At the r2SCAN, without spin-orbit coupling, over all directions level, orthorhombic Mg$_{2}$ZnS$_{3}$ [Imm2, orthorhombic] shows a m$_{e}$* of 0.26 m0.

At the r2SCAN, without spin-orbit coupling, over all directions level, tetragonal KAg$_{2}$SbS$_{4}$ [I$\bar{4}$2m, tetragonal] shows a m$_{e}$* of 0.28 m0.

According to HSE06 with spin-orbit coupling where it matters, over all directions, Be3Sn2P4Se [P1] has a m$_{e}$* of 0.42 m0.

At the HSE06 with spin-orbit coupling where it matters, over all directions level, α-gallium germanium telluride (carriers: both) shows a m$_{e}$* of 0.22 m0.

At the r2SCAN, without spin-orbit coupling, over all directions level, tetragonal Ag$_{2}$CdSiS$_{4}$ [I$\bar{4}$2m, tetragonal] shows a m$_{e}$* of 0.23 m0.

According to r2SCAN, without spin-orbit coupling, over all directions, monoclinic Ca$_{2}$OBr$_{2}$ [P2$_{1}$/c, monoclinic] has a m$_{e}$* of 0.38 m0.

At the HSE06 with spin-orbit coupling where it matters level, ZnO [P42/mnm] shows a m$_{e}$* of 0.27 m0. In experiments on ZnO (phase not stated), the electron mass is 0.24 m_e (single crystal, bare mass, magnetic field perpendicular to c, cyclotron resonance).

According to HSE06 with spin-orbit coupling where it matters, orthorhombic LiZnInAsP [Pmm2, orthorhombic] has a m$_{e}$* of 0.10 m0.

According to r2SCAN+rVV10, without spin-orbit coupling, over all directions, chalcopyrite CdSiAs2 [I-42d] has a m$_{e}$* of 0.09 m0.

At the HSE06 with spin-orbit coupling where it matters, over all directions level, rhombohedral ordered Ga$_{0.2}$Al$_{0.8}$As [R3m, rhombohedral] shows a m$_{e}$* of 0.30 m0.

At the HSE06 with spin-orbit coupling where it matters, over all directions level, orthorhombic GeSe (germanium selenide) [Pmc2$_{1}$, orthorhombic] (carriers: electrons) shows a m$_{e}$* of 0.21 m0.

At the HSE06 with spin-orbit coupling where it matters, over all directions level, trigonal HgGa$_{2}$Si$_{6}$Se$_{2}$ [P$\bar{3}$m1, trigonal] shows a m$_{e}$* of 0.35 m0.

According to HSE06 with spin-orbit coupling where it matters, over all directions, half-Heusler ZrNiGe has a m$_{e}$* of 0.50 m0.

According to HSE06 with spin-orbit coupling where it matters, rhombohedral Ge$_{2}$TeI$_{2}$ [R$\bar{3}$m, rhombohedral] (carriers: both) has a m$_{e}$* of 0.39 m0.

At the HSE06 with spin-orbit coupling where it matters, over all directions level, cubic VRhGe [F$\bar{4}$3m, cubic] shows a m$_{e}$* of 0.49 m0.

According to HSE06 with spin-orbit coupling where it matters, over all directions, BeGaAsTe [R3m] has a m$_{e}$* of 0.12 m0.

At the r2SCAN+U, without spin-orbit coupling, over all directions level, rhombohedral Tl$_{2}$CoMnO$_{6}$ [R3, rhombohedral] shows a m$_{e}$* of 0.34 m0.

According to HSE06 with spin-orbit coupling where it matters, trigonal KTl$_{5}$O$_{3}$ [P31m, trigonal] has a m$_{e}$* of 0.26 m0.

According to HSE06 with spin-orbit coupling where it matters, rhombohedral Tl$_{2}$O (thallium(I) oxide) [R$\bar{3}$m, rhombohedral] has a m$_{e}$* of 0.19 m0.

According to HSE06 with spin-orbit coupling where it matters, over all directions, HfZrS6 [Pm] has a m$_{e}$* of 0.71 m0.

At the HSE06 with spin-orbit coupling where it matters level, tetragonal InO(NO$_{3}$) [I$\bar{4}$, tetragonal] (carriers: electrons) shows a m$_{e}$* of 0.72 m0.

At the r2SCAN+rVV10, without spin-orbit coupling, over all directions level, cubic Ba$_{3}$Sn$_{2}$O$_{5}$S$_{2}$ [I2$_{1}$3, cubic] shows a m$_{e}$* of 0.41 m0.

At the r2SCAN+rVV10, without spin-orbit coupling, over all directions level, hexagonal ordered Ga$_{0.5}$Al$_{0.5}$SiAs [P6$_{3}$mc, hexagonal] shows a m$_{e}$* of 0.38 m0.

According to r2SCAN, without spin-orbit coupling, over all directions, KSbO(OH)4 [P4/m] has a m$_{e}$* of 0.43 m0.

According to HSE06 with spin-orbit coupling where it matters, LiSr6Al6TaO18 [R-3] (carriers: electrons) has a m$_{e}$* of 0.48 m0.

At the r2SCAN+rVV10, without spin-orbit coupling, over all directions level, AgZnInF6 [R3] shows a m$_{e}$* of 0.46 m0.

According to HSE06 with spin-orbit coupling where it matters, over all directions, hexagonal Ga$_{2}$Al$_{7}$As$_{9}$ [P6$_{3}$cm, hexagonal] (carriers: electrons) has a m$_{e}$* of 0.34 m0.

At the HSE06 with spin-orbit coupling where it matters, over all directions level, hexagonal MoSe$_{2}$ (molybdenum diselenide) [P6$_{3}$mc, hexagonal] (carriers: electrons) shows a m$_{e}$* of 0.61 m0. In the lab, MoSe2 (P63/mmc) shows an electron mass of 0.8 m_e (monolayer).

According to HSE06 with spin-orbit coupling where it matters, over all directions, monoclinic HfSeS$_{2}$ [P2$_{1}$/m, monoclinic] (carriers: electrons) has a m$_{e}$* of 0.35 m0.

At the HSE06 with spin-orbit coupling where it matters level, CaFe2O4-type calcium gallate (carriers: electrons) shows a m$_{e}$* of 0.32 m0.

At the r2SCAN, over all directions level, BaCa2MgCd5AsP5 [Cm] shows a m$_{e}$* of 0.15 m0.

At the HSE06 with spin-orbit coupling where it matters, over all directions level, HfSn2S4 [Pbam] (carriers: electrons) shows a m$_{e}$* of 0.69 m0.